Simulation summary

HfZrO4 (Pc), C on O's site next to Ti on Hf's site, polar orthorhombic phase, Hf and Zr in alternate (001) planes, charge -1, spin 1/2, on the O site with 2 Hf and 1 Zr at a mean 2.11 Å, about C1 symmetry, nucleus: Ti with 1 C at 1.90 Å and 6 O at 2.06 to 2.42 Å, part of the defect, 1.9 Å from the atom with the most spin by PBEsol on HSE06 geometries (remark: transition-metal guests' couplings missed their lab check; this charge is never the stable one; the orbital term is left out, and may be large) -> A_dip(⁴⁷Ti) (A∥ = A_iso + 2A_dip) 2.56 MHz
hafnon (hafnium orthosilicate), defect pair of Ti on the Hf site and a H interstitial defect (Ti_Hf–Hᵢ), charge 0, spin 1/2, about C1 symmetry, nucleus: Ti with 8 O at 2.03 to 2.33 Å, part of the defect and with the most spin by r2SCAN on HSE06 geometries (remark: transition-metal guests' couplings missed their lab check; the orbital term is left out, and may be large; in a test radical the isotropic part was over 25% off the all-electron value) -> A_dip(⁴⁷Ti) (A∥ = A_iso + 2A_dip) 17.4 MHz